r2SCAN+rVV10 run on adsorbate-free Rh(111), surface Rh atom (bonded to 9 Rh, and to 2 C of the adsorbate; 0.2 Å above the adsorbate-free surface's top heavy atom) beside intact adsorbed acetylacetone (enol), coverage 1.01 per nm² finished: shortest Rh–Rh bond = 2.64 Å, longest Rh–Rh bond length = 2.83 Å, length of the shortest rhodium–carbon bond to the adsorbate = 2.12 Å, maximum bond length r_max(Rh–C_ads) = 2.17 Å